Calculated properties

[r2SCAN+rVV10] tetragonal PbTiO3 (P4mm): net magnetization = 0.00 μ_B/atom
[r2SCAN] Mg6NiRh5 (Immm, no. 71): net magnetization = 0.00 μ_B/atom
[r2SCAN+rVV10] MgCd4TeS4 (I-4, no. 82): net magnetization = 0.00 μ_B/atom
[r2SCAN] Sc5Ni2Sb (I4/mcm, no. 140) (remark: the magnetic order is undecided): net magnetization = 0.05 μ_B/atom
[PBEsol] Ti2Pd3 (Cmcm, no. 63): net magnetization = 0.00 μ_B/atom
[r2SCAN+rVV10] CoNbO4 (C2/m, no. 12): net magnetization = 0.00 μ_B/atom
[r2SCAN] Mg6GaO8 (Fm-3m, no. 225): net magnetization = 0.07 μ_B/atom
[r2SCAN] Cu2MgSiSe2S2 (Pmn21): net magnetization = 0.00 μ_B/atom